Compound & Space group & Functional & Density of electronic states g(E) within roughly 0.4 eV on either side of the Fermi level [states/eV per atom] & Spin polarisation near the Fermi level [%] & Highest phonon frequency at q = 0 for the cell used in the calculation [1/cm] & Maximum local spin moment [μ_B] \\
\hline
PtFe2Pd & P4/mmm & PBEsol & 0.753 & -40.96 & 264.2 & 2.907 \\